Computed values

compound  symmetry  method  theoretical smallest direct gap [eV]
tetragonal WTiO5  I4mm  hybrid DFT (HSE06)  2.036